Simulation summary

Compound	Symmetry	Functional	Remark	Mixing energy relative to SnSi$_3$C$_2$Ge$_2$ and PbSi$_3$C$_2$Ge$_2$ in the Pm structure [meV atom⁻¹]
PbSnSi$_6$C$_4$Ge$_4$	Pm, No. 6	r2SCAN+rVV10	doubtful: it includes the strain energy of another functional's geometry	41.61